DFT results

Formula  Symmetry  Method  Small-sphere absorption in water over the 400–700 nm range [μm²/μm³]  Small-sphere absorption in water over the 700–1350 nm range [μm²/μm³]
tetragonal LaYCu intermetallic  I4mm  r2SCAN  23  4.8
orthorhombic MgHf<sub>5</sub>Pd<sub>6</sub> intermetallic  Immm  r2SCAN  26  6.1
K3Pd2H4  Cmcm  r2SCAN  29  8.4
Pb2MgReO6  Fm-3m  r2SCAN  1.1  1.0
tetragonal ZrNb intermetallic  P4/nmm  r2SCAN  15  3.9
orthorhombic yttrium tin germanide YSnGe  Cmcm  r2SCAN  15  5.7
tetragonal MgMnCu<sub>4</sub>In<sub>2</sub> intermetallic  P4/mmm  r2SCAN  15  6.0
orthorhombic Ba<sub>3</sub>RhZn intermetallic  Pmmn  r2SCAN+rVV10  25  7.2
Ca2Ni4GaGe3  P-4m2  r2SCAN  29  5.6
Y6Ni13Al4  Im-3m  r2SCAN  18  4.7
monoclinic NbMo<sub>4</sub> intermetallic  C2/m  r2SCAN  9.8  3.8
hexagonal yttrium rhodium tin boride Y<sub>3</sub>Rh<sub>9</sub>Sn<sub>3</sub>B<sub>2</sub>  P-62m  r2SCAN  15  4.6
Pa2Ir6B  Fm-3m  r2SCAN  8.4  4.0
V3C  Cmcm  r2SCAN  9.9  3.8
tetragonal Zr<sub>2</sub>Ru<sub>5</sub>GeSi<sub>2</sub>  P4/mbm  r2SCAN  8.4  2.8
CuSBr  P-3m1  r2SCAN+rVV10  28  11